O1 Te1 Th1 [P4/nmm] by HSE06+D3 -> formation energy -2.89 eV/atom
intermetallic Rb3Cd7 [Cmmm] by r2SCAN meta-GGA -> formation energy -0.06 eV/atom
Ba4 K1 O1 Sb3 [I4/mcm] by r2SCAN meta-GGA -> formation energy -1.57 eV/atom
Fe2Ni9Sb [P-3m1] by r2SCAN meta-GGA -> formation energy -0.09 eV/atom
lithium hafnium telluride LiHf3Te6 [P-3m1] by optB86b-vdW -> formation energy -0.85 eV/atom
Sr3Ta2O8 [R-3m] by r2SCANh -> formation energy -3.22 eV/atom
Ge1 La2 Mg1 O6 [P2_1/c] by GGA-PBEsol -> formation energy -2.93 eV/atom
sodium indium telluride NaInTe2 [Ibam] by r2SCAN+rVV10 -> formation energy -0.73 eV/atom
Mg2ZnSeS2 [Cmc21] by r2SCAN+rVV10 -> formation energy -1.35 eV/atom
C1 N2 Zn1 [I-42d] by r2SCAN meta-GGA -> formation energy -0.15 eV/atom
intermetallic Li2SrBi2 [P4/nmm] by r2SCAN meta-GGA -> formation energy -0.76 eV/atom
Ge1 Pt1 Se1 [Pca2_1] by r2SCAN meta-GGA -> formation energy -0.62 eV/atom
ThRhSb [F-43m] by HSE06 hybrid DFT -> formation energy -1.35 eV/atom
In2S3 [Fddd] by r2SCAN+rVV10 -> formation energy -0.75 eV/atom [lab value: In2S3 (I41/amd): formation enthalpy -356 kJ/mol]
copper silicide Cu5Si2 [Cmcm] by r2SCAN meta-GGA -> formation energy 0.04 eV/atom
Ag1 Ba1 F1 Se1 [P4/nmm] by HSE06+D3 -> formation energy -2.28 eV/atom
corundum-type In2O3 by HSE06 hybrid DFT -> formation energy -1.61 eV/atom [lab value: formation enthalpy -925.92 kJ/mol (α, 298 K)]
lutetium iron phosphide LuFe4P2 [P4_2/mnm] by GGA-PBEsol -> formation energy -0.80 eV/atom
potassium lithium lead oxide KLi3PbO4 [P-1] by r2SCAN meta-GGA -> formation energy -1.68 eV/atom
titanium selenide TiSe2 [Fd-3m] by r2SCAN+rVV10 -> formation energy -1.28 eV/atom
CaNb2O(P4O13)(P2O7) [C2/m] by r2SCAN meta-GGA -> formation energy -2.59 eV/atom
half-Heusler TiPdSn [F-43m] by HSE06 hybrid DFT -> formation energy -0.68 eV/atom
intermetallic Mn24Al5 [I-43m] by r2SCAN meta-GGA -> formation energy -0.05 eV/atom
gallium zirconium nitride GaZr3N2 [P6_3/mmc] by r2SCAN meta-GGA -> formation energy -1.48 eV/atom
C1 F1 Pa1 [C2/m] by rev-vdW-DF2 -> formation energy -1.88 eV/atom
Ce4 Ge5 Si2 [P2/m] by r2SCAN meta-GGA -> formation energy -0.75 eV/atom
Ni1 O3 Si1 [C2/c] by r2SCAN+U -> formation energy -2.35 eV/atom
rhodium germanide Rh7Ge [Cmmm] by r2SCAN meta-GGA -> formation energy -0.10 eV/atom
intermetallic LaIrCu [Pnma] by r2SCAN meta-GGA -> formation energy -0.44 eV/atom
zinc-blende CaS by r2SCAN meta-GGA -> formation energy -2.15 eV/atom [lab value: CaS (cubic, Fm-3m): formation enthalpy -482 kJ/mol]
Na3 O15 Si6 Y1 [C2/m] by r2SCAN meta-GGA -> formation energy -2.98 eV/atom
O6 Sb1 Ta1 Ti1 [P-1] by r2SCAN meta-GGA -> formation energy -2.72 eV/atom